Computed values

- Co (Fm-3m), (331) surface, unreconstructed, vicinal to (111): PBEsol (remark: not checked against measurements) work function φ 4.62 eV; vs measured: Co (fcc, Fm-3m): work function 5 eV